At the RPBE//rev-vdW-DF2 level, MoO2F2 adsorbed on Mo(110) with a precoverage of 7.1 CH3 nm⁻² (lateral cell area: 1.12 nm²) (remark: the same calculation in rev-vdW-DF2 missed its lab check on clean surfaces) shows an adsorption energy E_ads (negative = bound) of -0.79 eV.